Relaxed structures from a DFT study of Mo on In's site next to N on O's site in In2O3 (Ia-3)

They can include metastable forms and reference structures, such as a clean host or a free molecule. Learned potentials proposed many of the starting structures, and made any amorphous part.

A periodic cell (In63MoNO95, charge +2), relaxed in HSE06:
160
Lattice="-10.1395 0 10.1395 -10.1395 0 -10.1395 0 -10.1395 -10.1395" pbc="T T T"
In -10.46 -10.101 -17.719
O -8.935 -9.009 -16.767
O -11.715 -8.929 -16.331
In -10.129 -7.586 -15.539
In -7.611 -9.797 -15.215
O -13.651 -8.943 -14.088
O -9.033 -8.577 -14.011
O -11.26 -6.631 -14.011
O -6.282 -9 -13.662
In -4.768 -10.091 -12.724
In -12.675 -7.605 -12.668
In -7.628 -7.588 -12.688
In -10.479 -5.074 -12.676
O -11.328 -9.025 -11.703
O -8.95 -6.184 -11.697
O -6.186 -6.633 -11.361
O -14.092 -8.576 -11.334
O -3.928 -8.585 -11.322
O -11.705 -6.25 -11.253
O -11.265 -3.484 -11.33
O -8.554 -8.944 -11.246
In -10.141 -7.609 -10.477
Mo -2.578 -9.952 -10.187
In -12.677 -9.804 -10.14
In -7.604 -5.417 -10.143
In -12.673 -4.718 -10.137
In -15.211 -7.607 -9.802
In -5.084 -7.58 -9.846
In -10.091 -2.573 -9.812
O -11.759 -1.041 -9.095
O -6.542 -8.951 -9.028
O -16.798 -8.943 -9.039
O -13.642 -6.25 -9.025
O -3.508 -6.333 -9.034
O -8.563 -3.89 -9.016
O -11.26 -8.578 -8.944
O -1.118 -8.58 -8.941
O -9.015 -6.645 -8.939
O -14.078 -3.486 -8.937
O -3.717 -9.267 -8.829
O -14.024 -9.025 -8.574
O -16.397 -6.183 -8.581
O -6.256 -6.195 -8.586
O -11.322 -3.882 -8.574
O -8.998 -1.133 -8.584
In -17.73 -7.591 -7.596
In -12.676 -7.604 -7.613
In -7.59 -7.606 -7.6
In -2.471 -7.573 -7.618
In -14.87 -5.071 -7.602
In -9.791 -5.072 -7.599
In -4.733 -5.082 -7.595
In -12.683 -2.547 -7.57
In -7.604 -2.538 -7.595
O -14.009 -1.088 -6.66
O -8.929 -9.026 -6.633
O -11.334 -6.172 -6.638
O -1.181 -6.168 -6.627
O -16.404 -3.952 -6.639
O -6.267 -3.962 -6.63
O -16.32 -8.576 -6.273
O -6.148 -8.594 -6.291
O -3.937 -6.674 -6.294
O -14.088 -6.629 -6.269
O -9.029 -3.502 -6.266
O -11.26 -1.548 -6.304
O -11.704 -8.939 -6.187
O -18.708 -6.259 -6.179
O -8.572 -6.273 -6.18
O -13.651 -3.867 -6.177
O -3.511 -3.885 -6.173
O -6.637 -1.195 -6.183
In -10.142 -7.609 -5.416
In -15.218 -2.532 -5.41
In -5.07 -2.536 -5.404
In -7.605 -9.802 -5.072
In -12.672 -5.41 -5.077
In -2.537 -5.42 -5.068
In -17.746 -4.719 -5.071
In -7.604 -4.73 -5.07
In -12.676 -0.33 -5.064
In -15.23 -7.576 -4.75
In -5.069 -7.612 -4.729
In -10.139 -2.534 -4.734
O -16.784 -6.255 -3.959
O -6.64 -6.274 -3.96
O -11.698 -3.885 -3.962
O -1.562 -3.871 -3.959
O -8.569 -1.195 -3.954
O -13.643 -8.926 -3.941
O -9.065 -8.593 -3.853
O -11.271 -6.665 -3.854
O -16.326 -3.497 -3.876
O -6.175 -3.502 -3.872
O -14.091 -1.563 -3.887
O -3.952 -1.542 -3.818
O -6.287 -9.025 -3.507
O -14.033 -6.165 -3.517
O -3.878 -6.179 -3.51
O -19.088 -3.952 -3.5
O -8.939 -3.96 -3.508
O -11.33 -1.123 -3.52
In -2.525 -2.561 -2.565
In -12.734 -7.556 -2.539
In -7.628 -7.606 -2.539
In -15.563 -5.051 -2.542
In -10.474 -5.078 -2.543
In -5.418 -5.079 -2.541
In -17.732 -2.538 -2.539
In -12.676 -2.544 -2.539
In -7.6 -2.537 -2.546
In -14.872 0 -2.533
In -9.795 -0.003 -2.533
O -8.96 -6.197 -1.551
O -14.008 -3.97 -1.56
O -3.886 -3.91 -1.563
O -16.413 -1.103 -1.558
O -6.189 -1.12 -1.557
O -11.537 -9.255 -1.34
O -6.202 -6.646 -1.201
O -11.251 -3.535 -1.198
O -19.154 -1.578 -1.195
O -8.998 -1.568 -1.198
O -8.692 -8.956 -1.115
O -11.706 -6.331 -1.111
O -16.774 -3.873 -1.111
O -6.645 -3.884 -1.122
O -13.646 -1.206 -1.119
N -3.371 -1.089 -0.902
In -10.137 -7.581 -0.279
In -5.115 -2.582 -0.317
In -15.209 -2.538 -0.334
In -7.607 -5.415 0.004
In -12.676 -4.741 0
In -17.757 -0.34 0.002
In -7.598 -0.34 -0.002
In -10.141 -2.538 0.335
O -8.578 -3.87 1.11
O -11.709 -1.207 1.118
O -9.017 -6.623 1.218
O -14.099 -3.537 1.2
O -16.341 -1.567 1.199
O -6.209 -1.582 1.191
O -11.343 -3.97 1.559
O -8.944 -1.103 1.559
In -9.789 -5.054 2.542
In -12.675 -2.546 2.54
In -7.622 -2.538 2.539
In -15.555 -0.004 2.532
In -10.483 -0.001 2.533
In -5.425 -0.042 2.523
O -14.019 -1.123 3.529
O -9.027 -3.499 3.875
O -11.26 -1.563 3.886
O -6.638 -1.202 3.953
In -12.671 -0.329 5.066
In -10.135 -2.536 5.408
O -8.573 -1.203 6.182
O -11.341 -1.093 6.654
In -9.787 -0.043 7.602

A periodic cell (In63MoNO95, charge +1, net moment 1 μB), relaxed in HSE06:
160
Lattice="-10.1395 0 10.1395 -10.1395 0 -10.1395 0 -10.1395 -10.1395" pbc="T T T"
In -10.484 -10.119 -17.732
O -8.946 -9.017 -16.776
O -11.713 -8.941 -16.326
In -10.14 -7.597 -15.547
In -7.609 -9.797 -15.209
O -13.649 -8.942 -14.089
O -9.025 -8.576 -14.014
O -11.258 -6.634 -14.013
O -6.264 -9.019 -13.645
In -4.742 -10.13 -12.681
In -12.676 -7.601 -12.67
In -7.611 -7.602 -12.675
In -10.481 -5.069 -12.675
O -11.332 -9.021 -11.706
O -8.944 -6.184 -11.701
O -14.093 -8.573 -11.331
O -3.926 -8.604 -11.3
O -6.174 -6.648 -11.339
O -11.706 -6.249 -11.253
O -11.261 -3.482 -11.333
O -8.567 -8.946 -11.249
In -10.14 -7.604 -10.481
Mo -2.453 -9.822 -10.242
In -12.675 -9.798 -10.14
In -7.6 -5.42 -10.137
In -12.676 -4.712 -10.14
In -15.209 -7.604 -9.797
In -5.063 -7.61 -9.804
In -10.124 -2.537 -9.807
O -11.771 -1.083 -9.099
O -16.789 -8.943 -9.03
O -6.597 -8.949 -9.022
O -1.153 -8.58 -8.959
O -13.64 -6.251 -9.024
O -3.509 -6.284 -9.026
O -8.572 -3.88 -9.024
O -11.258 -8.574 -8.945
O -9.022 -6.639 -8.94
O -14.089 -3.488 -8.946
O -3.77 -9.137 -8.714
O -14.021 -9.022 -8.572
O -16.399 -6.185 -8.573
O -6.259 -6.194 -8.575
O -11.33 -3.896 -8.576
O -8.986 -1.122 -8.581
In -17.735 -7.598 -7.593
In -12.675 -7.602 -7.608
In -7.597 -7.607 -7.6
In -2.538 -7.611 -7.612
In -14.865 -5.067 -7.602
In -9.796 -5.066 -7.605
In -4.731 -5.072 -7.601
In -12.689 -2.522 -7.603
In -7.609 -2.537 -7.602
O -8.938 -9.026 -6.63
O -11.333 -6.176 -6.637
O -1.196 -6.19 -6.64
O -16.404 -3.954 -6.636
O -6.267 -3.956 -6.634
O -14.009 -1.102 -6.64
O -16.323 -8.576 -6.263
O -6.16 -8.585 -6.278
O -3.954 -6.653 -6.275
O -14.091 -6.634 -6.262
O -9.029 -3.503 -6.266
O -11.259 -1.559 -6.296
O -11.706 -8.941 -6.186
O -18.713 -6.262 -6.177
O -8.575 -6.269 -6.181
O -13.644 -3.869 -6.187
O -3.508 -3.879 -6.18
O -6.641 -1.195 -6.186
In -10.139 -7.609 -5.413
In -15.213 -2.533 -5.413
In -5.071 -2.535 -5.407
In -7.598 -9.803 -5.075
In -12.675 -5.411 -5.075
In -2.535 -5.417 -5.071
In -17.742 -4.726 -5.068
In -7.605 -4.728 -5.071
In -12.677 -0.338 -5.063
In -15.217 -7.597 -4.731
In -5.073 -7.606 -4.723
In -10.142 -2.535 -4.735
O -16.776 -6.264 -3.953
O -6.641 -6.267 -3.953
O -11.702 -3.883 -3.959
O -1.566 -3.874 -3.953
O -8.576 -1.196 -3.955
O -13.636 -8.938 -3.935
O -9.048 -8.591 -3.857
O -11.262 -6.657 -3.86
O -16.319 -3.507 -3.875
O -6.183 -3.502 -3.874
O -14.093 -1.567 -3.878
O -3.952 -1.555 -3.847
O -6.278 -9.024 -3.501
O -14.02 -6.18 -3.504
O -3.879 -6.177 -3.502
O -19.083 -3.956 -3.502
O -8.945 -3.959 -3.508
O -11.333 -1.123 -3.514
In -12.707 -7.585 -2.533
In -7.618 -7.604 -2.535
In -15.556 -5.068 -2.532
In -10.477 -5.077 -2.541
In -5.415 -5.067 -2.535
In -17.729 -2.544 -2.538
In -12.675 -2.543 -2.536
In -7.608 -2.538 -2.538
In -2.527 -2.527 -2.541
In -14.867 0.001 -2.533
In -9.797 -0.001 -2.534
O -8.95 -6.186 -1.552
O -14.008 -3.966 -1.56
O -3.881 -3.909 -1.565
O -16.405 -1.108 -1.561
O -6.246 -1.124 -1.562
N -11.502 -9.306 -1.378
O -6.193 -6.64 -1.195
O -11.254 -3.533 -1.195
O -19.141 -1.58 -1.195
O -9.022 -1.569 -1.196
O -8.646 -8.943 -1.106
O -11.699 -6.321 -1.111
O -16.768 -3.88 -1.11
O -6.637 -3.879 -1.117
O -13.642 -1.201 -1.117
O -3.478 -1.118 -1.042
In -10.126 -7.579 -0.295
In -15.208 -2.535 -0.338
In -5.087 -2.538 -0.334
In -7.599 -5.408 0.008
In -12.675 -4.738 0.003
In -17.75 -0.341 0.003
In -7.605 -0.343 0.002
In -10.141 -2.54 0.341
O -8.576 -3.874 1.118
O -11.707 -1.2 1.114
O -9.02 -6.63 1.217
O -14.097 -3.512 1.198
O -16.339 -1.565 1.196
O -6.192 -1.569 1.193
O -11.339 -3.962 1.563
O -8.945 -1.111 1.564
In -9.798 -5.062 2.546
In -12.677 -2.538 2.536
In -7.608 -2.532 2.538
In -15.556 -0.002 2.534
In -10.483 -0.001 2.533
In -5.39 -0.01 2.511
O -14.02 -1.117 3.518
O -9.023 -3.503 3.876
O -11.257 -1.566 3.874
O -6.627 -1.195 3.947
In -12.673 -0.338 5.066
In -10.138 -2.542 5.406
O -8.566 -1.205 6.182
O -11.33 -1.114 6.625
In -9.781 -0.042 7.604

A periodic cell (In63MoNO95, charge +2), relaxed in DD-r2SCAN (23.2% exact exchange):
160
Lattice="-10.079 0 10.079 -10.079 0 -10.079 0 -10.079 -10.079" pbc="T T T"
In -10.394 -10.041 -17.612
O -8.879 -8.955 -16.667
O -11.644 -8.874 -16.232
In -10.069 -7.54 -15.446
In -7.565 -9.737 -15.124
O -13.568 -8.885 -14.007
O -8.981 -8.524 -13.925
O -11.189 -6.591 -13.925
O -6.246 -8.946 -13.578
In -14.783 -10.077 -12.596
In -4.74 -10.03 -12.647
In -12.599 -7.558 -12.592
In -7.582 -7.54 -12.612
In -10.415 -5.041 -12.6
O -11.261 -8.972 -11.633
O -8.893 -6.141 -11.627
O -14.01 -8.522 -11.267
O -3.902 -8.532 -11.25
O -6.144 -6.593 -11.294
O -11.196 -3.46 -11.265
O -8.502 -8.885 -11.176
O -11.635 -6.213 -11.182
In -10.08 -7.561 -10.413
Mo -2.562 -9.885 -10.128
In -12.6 -9.744 -10.078
In -7.558 -5.382 -10.082
In -12.596 -4.689 -10.076
In -5.053 -7.531 -9.783
In -10.033 -2.553 -9.753
In -15.119 -7.56 -9.742
O -16.697 -8.885 -8.986
O -6.506 -8.894 -8.976
O -3.485 -6.294 -8.982
O -13.56 -6.213 -8.974
O -8.511 -3.862 -8.966
O -11.686 -1.04 -9.036
O -11.188 -8.524 -8.887
O -1.111 -8.533 -8.891
O -8.963 -6.603 -8.884
O -13.996 -3.463 -8.881
O -3.698 -9.203 -8.763
O -13.937 -8.972 -8.521
O -6.22 -6.152 -8.533
O -16.301 -6.141 -8.529
O -11.256 -3.861 -8.523
O -8.939 -1.121 -8.532
In -10.419 -10.077 -7.56
In -12.599 -7.556 -7.566
In -7.545 -7.559 -7.555
In -2.462 -7.533 -7.572
In -14.781 -5.038 -7.555
In -9.732 -5.039 -7.554
In -17.622 -7.543 -7.549
In -4.704 -5.049 -7.548
In -12.605 -2.528 -7.525
In -7.557 -2.521 -7.55
O -8.874 -8.973 -6.593
O -11.267 -6.13 -6.599
O -1.177 -6.131 -6.59
O -16.307 -3.928 -6.599
O -6.23 -3.939 -6.59
O -13.921 -1.077 -6.618
O -6.109 -8.539 -6.254
O -3.917 -6.633 -6.257
O -11.187 -1.539 -6.265
O -16.219 -8.523 -6.235
O -14.006 -6.588 -6.232
O -8.977 -3.479 -6.23
O -11.634 -8.881 -6.145
O -18.596 -6.221 -6.139
O -8.52 -6.235 -6.141
O -3.488 -3.858 -6.133
O -13.568 -3.839 -6.137
O -6.597 -1.189 -6.143
In -10.08 -7.56 -5.383
In -15.125 -2.514 -5.376
In -5.039 -2.519 -5.371
In -7.559 -9.742 -5.041
In -12.595 -5.375 -5.045
In -2.52 -5.387 -5.039
In -17.64 -4.688 -5.04
In -7.558 -4.701 -5.039
In -12.599 -0.327 -5.031
In -5.038 -7.564 -4.7
In -15.137 -7.529 -4.72
In -10.077 -2.517 -4.704
O -13.56 -8.871 -3.916
O -16.682 -6.217 -3.938
O -6.601 -6.237 -3.938
O -11.628 -3.857 -3.939
O -1.552 -3.846 -3.94
O -16.226 -3.473 -3.85
O -14.008 -1.552 -3.859
O -8.516 -1.188 -3.931
O -9.013 -8.539 -3.828
O -11.198 -6.622 -3.83
O -6.135 -3.479 -3.845
O -3.932 -1.533 -3.793
O -6.249 -8.973 -3.485
O -13.945 -6.126 -3.493
O -3.852 -6.137 -3.487
O -18.971 -3.928 -3.478
O -8.883 -3.937 -3.485
O -11.263 -1.112 -3.496
In -2.511 -2.548 -2.553
In -7.581 -7.56 -2.522
In -12.649 -7.512 -2.524
In -15.468 -5.019 -2.527
In -10.41 -5.044 -2.526
In -5.385 -5.048 -2.525
In -17.627 -2.52 -2.522
In -12.599 -2.526 -2.522
In -7.554 -2.519 -2.53
In -9.736 -0.001 -2.516
O -3.862 -3.887 -1.553
O -8.903 -6.156 -1.542
O -13.921 -3.947 -1.55
O -16.317 -1.092 -1.549
O -6.153 -1.11 -1.545
O -11.46 -9.19 -1.345
O -6.161 -6.605 -1.194
O -11.18 -3.51 -1.192
O -19.045 -1.565 -1.19
O -8.945 -1.557 -1.191
O -8.634 -8.899 -1.105
O -11.636 -6.291 -1.1
O -6.608 -3.859 -1.112
O -16.673 -3.846 -1.101
O -13.564 -1.198 -1.108
N -3.347 -1.082 -0.896
In -10.076 -7.534 -0.28
In -5.088 -2.569 -0.312
In -15.118 -2.52 -0.331
In -7.563 -5.381 0.005
In -12.599 -4.712 0.002
In -17.649 -0.335 0.003
In -7.552 -0.335 0
In -10.079 -2.52 0.334
O -8.526 -3.844 1.103
O -11.638 -1.199 1.11
O -8.967 -6.584 1.214
O -14.016 -3.513 1.196
O -16.239 -1.556 1.194
O -6.166 -1.569 1.189
O -11.277 -3.947 1.552
O -8.887 -1.092 1.551
In -9.732 -5.023 2.528
In -12.599 -2.528 2.525
In -7.576 -2.52 2.525
In -15.46 -0.002 2.518
In -5.39 -0.037 2.51
O -13.933 -1.111 3.509
O -8.975 -3.476 3.851
O -11.19 -1.552 3.861
O -6.597 -1.193 3.933
In -12.595 -0.326 5.037
In -10.074 -2.518 5.376
O -8.522 -1.195 6.143
O -11.277 -1.084 6.615
In -9.731 -0.038 7.558

A periodic cell (In63MoNO95, charge +1, net moment 1 μB), relaxed in DD-r2SCAN (23.2% exact exchange):
160
Lattice="-10.079 0 10.079 -10.079 0 -10.079 0 -10.079 -10.079" pbc="T T T"
In -10.419 -10.059 -17.625
O -8.889 -8.965 -16.676
O -11.643 -8.886 -16.225
In -10.079 -7.552 -15.454
In -7.563 -9.739 -15.119
O -13.567 -8.886 -14.008
O -8.975 -8.524 -13.929
O -11.188 -6.594 -13.927
O -6.23 -8.967 -13.564
In -4.716 -10.07 -12.607
In -12.6 -7.555 -12.595
In -7.566 -7.555 -12.6
In -10.418 -5.037 -12.6
O -11.266 -8.969 -11.637
O -8.888 -6.143 -11.632
O -14.011 -8.521 -11.267
O -6.134 -6.608 -11.274
O -11.192 -3.46 -11.268
O -8.516 -8.89 -11.18
O -3.909 -8.552 -11.237
O -11.636 -6.213 -11.183
In -10.08 -7.558 -10.418
Mo -2.436 -9.762 -10.183
In -12.599 -9.74 -10.08
In -7.554 -5.386 -10.077
In -12.6 -4.684 -10.08
In -15.118 -7.558 -9.739
In -5.035 -7.563 -9.745
In -10.064 -2.521 -9.749
O -16.689 -8.887 -8.979
O -6.56 -8.893 -8.971
O -13.559 -6.216 -8.974
O -3.487 -6.249 -8.975
O -8.52 -3.854 -8.974
O -11.697 -1.085 -9.042
O -11.187 -8.522 -8.89
O -1.141 -8.528 -8.901
O -8.971 -6.599 -8.885
O -14.007 -3.467 -8.891
O -3.75 -9.082 -8.655
O -13.935 -8.971 -8.521
O -6.224 -6.153 -8.524
O -16.303 -6.144 -8.522
O -11.264 -3.878 -8.525
O -8.928 -1.111 -8.53
In -12.599 -7.557 -7.563
In -7.552 -7.561 -7.555
In -2.525 -7.567 -7.564
In -14.776 -5.036 -7.557
In -9.738 -5.035 -7.561
In -4.703 -5.041 -7.555
In -12.612 -2.506 -7.558
In -7.563 -2.521 -7.557
In -17.628 -7.551 -7.547
O -8.882 -8.975 -6.592
O -1.192 -6.15 -6.601
O -11.268 -6.136 -6.598
O -16.307 -3.933 -6.598
O -6.232 -3.934 -6.595
O -13.923 -1.093 -6.6
O -11.188 -1.55 -6.259
O -16.222 -8.525 -6.228
O -6.12 -8.532 -6.243
O -14.01 -6.594 -6.227
O -3.934 -6.613 -6.239
O -8.977 -3.481 -6.231
O -11.636 -8.885 -6.146
O -18.601 -6.226 -6.138
O -8.523 -6.233 -6.142
O -3.486 -3.853 -6.14
O -13.562 -3.843 -6.148
O -6.601 -1.189 -6.146
In -10.078 -7.562 -5.381
In -15.121 -2.517 -5.38
In -5.04 -2.519 -5.375
In -7.552 -9.744 -5.045
In -12.599 -5.377 -5.046
In -2.52 -5.383 -5.041
In -17.636 -4.697 -5.039
In -7.559 -4.7 -5.041
In -12.601 -0.336 -5.033
In -15.125 -7.551 -4.704
In -5.043 -7.56 -4.695
In -10.081 -2.52 -4.707
O -13.555 -8.883 -3.914
O -16.676 -6.228 -3.932
O -6.602 -6.231 -3.932
O -11.633 -3.857 -3.938
O -1.557 -3.849 -3.933
O -14.011 -1.557 -3.852
O -8.524 -1.191 -3.935
O -8.996 -8.538 -3.833
O -11.192 -6.617 -3.836
O -16.218 -3.485 -3.85
O -6.144 -3.48 -3.849
O -3.931 -1.546 -3.823
O -6.242 -8.973 -3.48
O -13.934 -6.14 -3.483
O -3.853 -6.137 -3.481
O -18.967 -3.934 -3.481
O -8.889 -3.938 -3.486
O -11.267 -1.113 -3.492
In -7.572 -7.558 -2.52
In -12.631 -7.539 -2.52
In -15.462 -5.038 -2.517
In -10.414 -5.046 -2.526
In -5.382 -5.036 -2.52
In -17.623 -2.528 -2.523
In -12.599 -2.528 -2.52
In -7.563 -2.522 -2.523
In -2.513 -2.512 -2.526
In -14.779 0.001 -2.518
In -9.739 -0.001 -2.519
O -13.922 -3.946 -1.552
O -3.856 -3.889 -1.557
O -16.309 -1.099 -1.553
O -6.213 -1.113 -1.554
O -8.895 -6.146 -1.543
N -11.429 -9.246 -1.377
O -6.153 -6.6 -1.19
O -11.184 -3.511 -1.19
O -19.03 -1.571 -1.19
O -8.972 -1.559 -1.191
O -8.591 -8.888 -1.098
O -11.63 -6.284 -1.101
O -16.668 -3.854 -1.102
O -6.598 -3.853 -1.108
O -13.56 -1.195 -1.108
O -3.461 -1.118 -1.036
In -10.065 -7.534 -0.294
In -15.117 -2.52 -0.336
In -5.057 -2.523 -0.331
In -7.553 -5.374 0.008
In -12.599 -4.71 0.003
In -17.643 -0.338 0.002
In -7.56 -0.339 0.002
In -10.081 -2.524 0.339
O -8.524 -3.849 1.108
O -11.638 -1.194 1.104
O -8.969 -6.59 1.212
O -14.015 -3.491 1.192
O -16.237 -1.556 1.19
O -6.152 -1.559 1.188
O -11.273 -3.941 1.554
O -8.89 -1.102 1.554
In -9.74 -5.032 2.531
In -12.601 -2.522 2.52
In -7.562 -2.517 2.522
In -15.462 -0.001 2.519
In -10.42 0 2.518
In -5.358 -0.008 2.497
O -13.934 -1.107 3.496
O -11.187 -1.557 3.848
O -8.971 -3.481 3.85
O -6.587 -1.189 3.926
In -12.597 -0.335 5.035
In -10.078 -2.526 5.373
O -8.513 -1.199 6.14
O -11.264 -1.104 6.584
In -9.72 -0.041 7.555

A periodic cell (In63MoNO95, charge +2), relaxed in r2SCAN:
160
Lattice="-10.1569 0 10.1569 -10.1569 0 -10.1569 0 -10.1569 -10.1569" pbc="T T T"
In -10.475 -10.118 -17.747
O -8.948 -9.023 -16.796
O -11.735 -8.944 -16.359
In -10.145 -7.597 -15.565
In -7.621 -9.812 -15.239
O -13.672 -8.955 -14.113
O -9.049 -8.589 -14.034
O -11.277 -6.642 -14.034
O -6.291 -9.015 -13.68
In -14.897 -10.155 -12.694
In -4.771 -10.111 -12.741
In -12.696 -7.616 -12.689
In -7.64 -7.6 -12.709
In -10.498 -5.079 -12.697
O -11.348 -9.04 -11.724
O -8.964 -6.19 -11.719
O -14.117 -8.587 -11.354
O -6.195 -6.643 -11.381
O -8.567 -8.955 -11.263
O -3.932 -8.594 -11.335
O -11.726 -6.261 -11.27
O -11.283 -3.487 -11.349
In -10.158 -7.62 -10.494
Mo -2.579 -9.962 -10.204
In -12.698 -9.819 -10.157
In -7.617 -5.424 -10.161
In -12.694 -4.726 -10.153
In -5.091 -7.588 -9.86
In -15.236 -7.618 -9.817
In -10.11 -2.575 -9.828
O -16.828 -8.955 -9.054
O -11.78 -1.051 -9.107
O -6.555 -8.963 -9.044
O -11.277 -8.589 -8.958
O -1.121 -8.601 -8.962
O -9.03 -6.656 -8.954
O -13.664 -6.261 -9.04
O -3.51 -6.34 -9.049
O -8.575 -3.893 -9.032
O -14.101 -3.488 -8.951
O -3.725 -9.275 -8.831
O -14.046 -9.04 -8.587
O -16.426 -6.19 -8.593
O -6.266 -6.201 -8.599
O -11.341 -3.892 -8.586
O -9.012 -1.132 -8.596
In -10.5 -10.156 -7.618
In -17.758 -7.602 -7.607
In -12.697 -7.615 -7.624
In -7.602 -7.618 -7.613
In -2.48 -7.59 -7.631
In -14.894 -5.077 -7.614
In -9.806 -5.079 -7.612
In -4.739 -5.089 -7.606
In -12.702 -2.549 -7.583
In -7.616 -2.541 -7.607
O -16.432 -3.957 -6.651
O -14.029 -1.086 -6.672
O -8.944 -9.04 -6.645
O -11.353 -6.18 -6.65
O -1.184 -6.179 -6.641
O -6.277 -3.968 -6.643
O -16.345 -8.588 -6.282
O -6.158 -8.605 -6.301
O -3.945 -6.686 -6.304
O -14.113 -6.64 -6.278
O -9.045 -3.505 -6.276
O -11.275 -1.551 -6.313
O -11.725 -8.952 -6.195
O -18.738 -6.267 -6.188
O -8.583 -6.282 -6.19
O -13.672 -3.871 -6.185
O -3.514 -3.89 -6.183
O -6.65 -1.196 -6.193
In -10.158 -7.619 -5.425
In -15.242 -2.534 -5.419
In -5.078 -2.539 -5.414
In -7.617 -9.817 -5.08
In -12.693 -5.418 -5.084
In -2.54 -5.428 -5.077
In -17.776 -4.724 -5.079
In -7.617 -4.736 -5.077
In -12.696 -0.329 -5.071
In -15.253 -7.589 -4.755
In -5.077 -7.622 -4.735
In -10.155 -2.537 -4.74
O -16.813 -6.264 -3.967
O -6.653 -6.284 -3.966
O -11.719 -3.888 -3.968
O -1.568 -3.874 -3.965
O -8.581 -1.196 -3.96
O -13.662 -8.941 -3.944
O -9.081 -8.604 -3.859
O -11.286 -6.676 -3.86
O -16.353 -3.499 -3.882
O -6.184 -3.506 -3.877
O -14.115 -1.566 -3.891
O -3.961 -1.546 -3.83
O -6.296 -9.04 -3.51
O -14.054 -6.174 -3.519
O -3.883 -6.187 -3.514
O -19.12 -3.957 -3.504
O -8.953 -3.966 -3.51
O -11.349 -1.122 -3.522
In -2.532 -2.561 -2.565
In -12.749 -7.569 -2.541
In -7.64 -7.618 -2.542
In -15.589 -5.058 -2.546
In -10.491 -5.084 -2.546
In -5.427 -5.086 -2.544
In -17.764 -2.539 -2.542
In -12.697 -2.546 -2.542
In -7.612 -2.539 -2.549
In -9.811 -0.001 -2.535
O -8.973 -6.204 -1.553
O -14.031 -3.975 -1.563
O -3.892 -3.922 -1.566
O -16.442 -1.102 -1.562
O -6.204 -1.119 -1.56
O -11.547 -9.259 -1.353
O -6.211 -6.657 -1.202
O -11.269 -3.535 -1.2
O -19.191 -1.578 -1.198
O -9.014 -1.57 -1.199
O -8.701 -8.968 -1.114
O -11.726 -6.336 -1.11
O -16.804 -3.876 -1.112
O -6.657 -3.888 -1.121
O -13.668 -1.206 -1.119
N -3.382 -1.095 -0.921
In -10.154 -7.591 -0.281
In -5.118 -2.582 -0.318
In -15.236 -2.54 -0.335
In -7.619 -5.421 0.005
In -12.697 -4.747 0.001
In -17.787 -0.338 0.003
In -7.61 -0.338 0
In -10.157 -2.539 0.337
O -8.59 -3.874 1.113
O -11.729 -1.207 1.119
O -9.034 -6.635 1.223
O -14.124 -3.539 1.203
O -16.369 -1.569 1.201
O -6.214 -1.583 1.196
O -11.362 -3.975 1.565
O -8.957 -1.101 1.564
In -9.806 -5.061 2.547
In -12.697 -2.548 2.544
In -7.633 -2.539 2.544
In -15.581 -0.002 2.537
In -5.432 -0.038 2.529
O -14.042 -1.122 3.531
O -9.043 -3.501 3.883
O -11.278 -1.566 3.892
O -6.649 -1.202 3.962
In -12.694 -0.329 5.075
In -10.153 -2.538 5.419
O -8.587 -1.203 6.192
O -11.362 -1.092 6.667
In -9.806 -0.037 7.616
